{"compound": "RuSi", "space_group": "Pm-3m", "system": "dissolved Os, rich limits set by the pure elements or spontaneous vacancies, ignoring other compounds", "method": "optB86b-vdW on r2SCAN geometries", "remark": "the same calculation in r2SCAN missed its lab check; this route is in doubt", "equilibrium activation energy of diffusion by Ru vacancies, from its most stable site (Ru-rich) [eV]": 5.61, "equilibrium activation energy of diffusion by Ru vacancies, from its most stable site (Si-rich) [eV]": 5.01}
{"compound": "RuTi", "space_group": "Pm-3m", "system": "dissolved K, rich limits set by the pure elements or spontaneous vacancies, ignoring other compounds", "method": "optB86b-vdW on r2SCAN geometries", "remark": "the same calculation in r2SCAN missed its lab check", "equilibrium activation energy of diffusion by Ru vacancies, from its most stable site (Ru-rich) [eV]": 8.52, "equilibrium activation energy of diffusion by Ru vacancies, from its most stable site (Ti-rich) [eV]": 4.57}